First-principles data

Formula & System & Theory & Remark & E(+1/0) − E$_{V}$ in terms of the 4H-SiC valence band edge [eV] \\
\hline
near-interface oxygen vacancy at SiO$_{2}$/4H-SiC(11-20) & distance to interface 1 = 3.9 Å, in a-SiO$_{2}$, Si coordination number 2 & HISS & one site in one model; one charge is only metastable; the same calculation in HSE06 missed its lab check & -1.13 \\